formula & symmetry & case & theory & remark & result \\
\hline
C$_{26}$H$_{18}$Se$_{2}$ & P$\bar{1}$ & P = 1 GPa & HSE06+D3(BJ) & doubtful & hole eff. mass (directional harmonic avg.) 3.062 m_e \\
SnHg$_{3}$S$_{4}$ & P$\bar{4}$3m & - & r²SCAN & - & hole eff. mass (directional harmonic avg.) 0.918 m_e \\
Sr$_{2}$MgH$_{6}$ & P$\bar{3}$m1 & uniaxially strained by +2% along [11$\bar{2}$0], zero transverse strain & HSE06 & doubtful & hole eff. mass (directional harmonic avg.) 0.525 m_e \\
Cs$_{2}$CuBrCl$_{6}$ & I4/mmm & - & r²SCAN & doubtful: two programs disagree under PBEsol & hole eff. mass (directional harmonic avg.) 0.684 m_e \\
In4AlP3As2 & Imm2 & - & PBEsol & - & hole eff. mass (directional harmonic avg.) 0.325 m_e; median photon energy of the optical transitions 3.784 eV \\
Li$_{2}$MnSnS$_{4}$ & Pc & - & PBEsol & - & hole eff. mass (directional harmonic avg.) 0.845 m_e; maximum site-projected spin moment 4.046 Bohr magnetons \\
Cs$_{2}$NiTeO$_{6}$ & P$\bar{3}$m1 & - & PBEsol & doubtful: two programs disagree under PBEsol & hole eff. mass (directional harmonic avg.) 4.976 m_e \\
dolomite-type MgCdC$_{2}$O$_{6}$ & R$\bar{3}$ & -1.5% [11$\bar{2}$0] uniaxial strain & HSE06 & doubtful & hole eff. mass (directional harmonic avg.) 2.630 m_e \\